compound  space group  system  method  remark  result
bare (10-10) β-Si3N4  -  Cl atom (bonded to H, and to Si of the surface) of intact adsorbed HCl, coverage 0.76 per nm²  r²SCAN on r²SCAN+rVV10 geometries  at best metastable, as a reacted form is lower  Cl Bader charge (ground state) -0.36 e
O(2×2)/Ru(0001) surface with hcp-site O at 1/4 ML coverage  -  Cl atom (bonded to Ge; one of 3 alike) of intact adsorbed GeCl4, coverage 0.99 per nm²  r²SCAN on r²SCAN+rVV10 geometries  at best metastable, as a reacted form is lower  Cl Bader charge (ground state) -0.47 e; Bader charge of Cl with the core hole (hole charge included) 0.06 e; Bader electrons gained by the adsorbate upon core-hole creation (overestimates the charge transfer) 0.83; range (max − min) of Cl 2p3/2 shifts over like atoms in the initial-state approximation 0.12 eV
hydroxylated (0001) surface of hexagonal La2O3 with 10.0 OH groups per nm²  -  Cl atom (in ClF, which has no bond to the surface; bonded to F; accepting an H bond from O) of reacted ClF3 (split into ClF2 (on La) and F (on La)), coverage 0.83 per nm²  r²SCAN on r²SCAN+rVV10 geometries  one of several forms of this termination; the surface is metastable, as it has a lower form; other products may be lower; a little less sure, as it converged slowly  Bader charge of Cl with the core hole (hole charge included) 0.73 e; Bader electrons gained by the adsorbate upon core-hole creation (overestimates the charge transfer) 0.13
bare In0.5Ga0.5As(110)  -  Cl atom (bonded to In of the surface) of reacted HCl (split into Cl (on In) and H (on As)), coverage 0.69 per nm²  r²SCAN on r²SCAN+rVV10 geometries  the alloy is an ordered stand-in; other products may be lower  Cl Bader charge (ground state) -0.67 e; Bader charge of Cl with the core hole (hole charge included) 0.04 e; Bader electrons gained by the adsorbate upon core-hole creation (overestimates the charge transfer) 0.30
GaN(0001), with OH on three in four of the top Ga atoms and H2O on the rest  -  Cl atom (in Cl5Si2; bonded to Si; one of 5 alike) of the adsorbed product of the step O-H* + Si2Cl6 → O-Si(SiCl3)Cl2* + HCl (SiCl3 = trichlorosilyl), coverage 0.95 per nm²  r²SCAN on r²SCAN+rVV10 geometries  the slab has an unscreened polarization field; the surface is metastable, as it has a lower form; the product may have lower forms  Cl Bader charge (ground state) -0.73 e; Bader charge of Cl with the core hole (hole charge included) 0.01 e; Bader electrons gained by the adsorbate upon core-hole creation (overestimates the charge transfer) 0.09; range (max − min) of Cl 2p3/2 shifts over like atoms in the initial-state approximation 0.27 eV
pristine GaAs (110) facet  -  Cl atom (bonded to Ta; one of 5 alike) of intact adsorbed TaCl5, coverage 0.74 per nm²  r²SCAN on r²SCAN+rVV10 geometries  -  Cl Bader charge (ground state) -0.51 e
bare C54-TiSi2(001)  -  Cl atom (bonded to Ti of the surface; one of 2 alike) of reacted SiCl2 (split into Si (on Si and Ti) and 2 × Cl (on Ti)), coverage 0.64 per nm²  r²SCAN on r²SCAN+rVV10 geometries  the thin slab distorts; the surface is metastable, as it has a lower form; other products may be lower  Cl Bader charge (ground state) -0.63 e; Bader charge of Cl with the core hole (hole charge included) -0.01 e; Bader electrons gained by the adsorbate upon core-hole creation (overestimates the charge transfer) 0.44
an extra Cl atom in amorphous Ta75Si25  -  in one cell, at the highest saddle of the easiest endless path, with nearby atoms Ta 2.31, Si 2.52, Ta 2.54, Ta 2.68, Ta 2.71 Å away  DFT (r2SCAN)  a learned potential made the glass  Bader charge on Cl -0.93 e; approx. partial volume V_Cl 20.7 Å^3; maximum atomic displacement in the host (occurring for Ta) 1.72 Å
bare monoclinic ZrO2(-111)  -  Cl atom (bonded to 2 Zr of the surface) of reacted GeCl4 (split into Cl3Ge (on O and Zr) and Cl (on Zr)), coverage 0.75 per nm²  r²SCAN on r²SCAN+rVV10 geometries  other products may be lower  Cl Bader charge (ground state) -0.72 e; Bader charge of Cl with the core hole (hole charge included) 0.00 e; Bader electrons gained by the adsorbate upon core-hole creation (overestimates the charge transfer) 0.23
bare CoSi2(111), ending in a Si-Co-Si trilayer  -  Cl atom (bonded to Al, and to Si of the surface; one of 2 alike) of intact adsorbed AlMeCl2, coverage 0.91 per nm²  r²SCAN on r²SCAN+rVV10 geometries  at best metastable, as a reacted form is lower  Cl Bader charge (ground state) -0.78 e; Bader charge of Cl with the core hole (hole charge included) -0.11 e; Bader electrons gained by the adsorbate upon core-hole creation (overestimates the charge transfer) 0.43
a-HfO2 with OH coverage of 6.7 nm⁻²  -  Cl atom (bonded to Ga; accepting an H bond from O; one of 2 alike) of intact adsorbed GaCl3, coverage 0.84 per nm²  r²SCAN on r²SCAN+rVV10 geometries  one small patch, and a learned potential made the glass; a bond of the surface opens  Cl Bader charge (ground state) -0.60 e; Bader charge of Cl with the core hole (hole charge included) 0.10 e; Bader electrons gained by the adsorbate upon core-hole creation (overestimates the charge transfer) 0.16
Mo3Si  Pm-3n  interstitial Cl, another low site, Cl next to 1 Si and 3 Mo, 1.39 Å from the nearest ideal Si site  DFT (r2SCAN)  -  Bader charge on Cl -1.14 e; volume of the Cl atom's Bader basin 13.5 Å^3
bare InP(110)  -  Cl atom (bonded to Mo; Cl-Mo 2.42 Å) of intact adsorbed MoO2Cl2, coverage 0.68 per nm²  r²SCAN on r²SCAN+rVV10 geometries  -  Cl Bader charge (ground state) -0.59 e
hexagonal Ti2AlN  P63/mmc  chlorine trapped by the aluminum vacancy, Cl next to 3 Ti  DFT (r2SCAN)  -  Bader charge on Cl -0.97 e; volume of the Cl atom's Bader basin 20.0 Å^3
OH-terminated β-Ga2O3(010) with 5.8 terminal and 5.8 bridging hydroxyls per nm²  -  Cl atom (bonded to Ga of the surface; accepting 3 H bonds from O) of reacted HCl (split into Cl (on Ga) and H (on O)), coverage 0.73 per nm²  r²SCAN on r²SCAN+rVV10 geometries  other products may be lower  Cl Bader charge (ground state) -0.71 e; Bader charge of Cl with the core hole (hole charge included) 0.03 e; Bader electrons gained by the adsorbate upon core-hole creation (overestimates the charge transfer) 0.26
pristine TiN (100) facet  -  Cl atom (bonded to Ti of the surface) of the adsorbed product of the step SiCl3* → SiCl2* + Cl* (earlier: Si2Cl6 dissociates at its bond to SiCl3; SiCl3 = trichlorosilyl), coverage 0.86 per nm²  r²SCAN on r²SCAN+rVV10 geometries  the program warned about the relaxation's electronic state; the product may have lower forms  Cl Bader charge (ground state) -0.65 e; Bader charge of Cl with the core hole (hole charge included) 0.00 e; Bader electrons gained by the adsorbate upon core-hole creation (overestimates the charge transfer) 0.49